Q: What does transition-state theory on HSE06-D3(BJ)//r2SCAN+rVV10 give for the reaction O-W(NtBu)2(NMe2)* + NH2 → O-W(NtBu)2(NMeCH2)* + NH3 (hydrogen abstraction by a radical; following O-H* + W(NtBu)2(NMe2)2 → O-W(NtBu)2(NMe2)* + HNMe2; the grafted W is bonded to one O of the surface) on α-cristobalite SiO2(101) surface with 4.9 single silanol groups/nm² (1.63 nm² cell) (remark: not checked against measurements; depends by tenths of an eV on whether the radical is hydrogen-bonded; depends on whether the radical takes a hydrogen bond)?
A: The lg(r/s⁻¹) per vacant site for reaction from the gas phase at 100 °C and 1 Torr is 3.3, the lg(r/s⁻¹) per vacant site for reaction from the gas phase at 200 °C and 1 Torr is 3.3, the lg(r/s⁻¹) per vacant site for reaction from the gas phase at 300 °C and 1 Torr is 3.4, the lg(r/s⁻¹) per vacant site for reaction from the gas phase at 400 °C and 1 Torr is 3.5, the log_10 k(100 °C) for barrier crossing by the adsorbed reactant (k in s⁻¹) is 10.2 and the log_10 k(200 °C) for barrier crossing by the adsorbed reactant (k in s⁻¹) is 10.6.